Computed values

formula & symmetry & case & functional & remark & axial hyperfine parameter b for ¹⁸³W (with A∥ = a + 2b) [MHz] \\
\hline
monoclinic HfO2 & #14 & W interstitial, charge -3, spin 1/2, about C1 symmetry, nucleus: W with 4 O at 2.09 to 2.23 Å and 6 Hf at 2.57 to 2.75 Å, part of the defect and with the most spin & r2SCAN on HSE06 geometries & transition-metal guests' couplings missed their lab check; this charge is never the stable one; the orbital term is left out, and may be large; the isotropic part lacks core polarization; in a test radical the isotropic part was over 25% off the all-electron value & 22.2 \\